According to PET-MAD-S 1.6 (machine-learned potential), BaCdAsF(100) surface in P4/nmm (film 4.4 angstroms in thickness) has an E$_{surf}$ of 0.63 J m⁻².
According to r2SCAN meta-GGA, Pb$_3$Se$_2$Te(010) surface in C2/c (film 19.8 angstroms in thickness) has an E$_{surf}$ of 0.35 J m⁻².
At the MACE-MPA-0 (machine-learned potential) level, Si$_2$CGe(11$\bar{2}$0) surface in R3m (film 6.9 angstroms in thickness) shows an E$_{surf}$ of 0.73 J m⁻².
According to PET-OMat-S (machine-learned potential), the (11-20) surface of ZrMoN2 in P-6m2 (9.0 Å film) has an E$_{surf}$ of 1.11 J m⁻².
According to revPBE, ordered Ga$_{0.2}$Al$_{0.8}$P$_{0.6}$As$_{0.4}$(100) surface in Imm2 (film 5.9 angstroms in thickness) (remark: doubtful: it includes the strain energy of another functional's geometry) has an E$_{surf}$ of 0.74 J m⁻².
At the DFT (PBE) level, monoclinic AlGaO$_3$(100) surface (film 10.4 angstroms in thickness) shows an E$_{surf}$ of 0.59 J m⁻².
At the RPBE level, Co$_2$AgCu$_2$(001) surface in C2/m (film 4.3 angstroms in thickness) (remark: doubtful: it includes the strain energy of another functional's geometry) shows an E$_{surf}$ of 2.15 J m⁻².
According to DFT (PBE), vanadium(III) nitride(110) surface in F$\bar{4}$3m (film 13.8 angstroms in thickness) has an E$_{surf}$ of 1.41 J m⁻².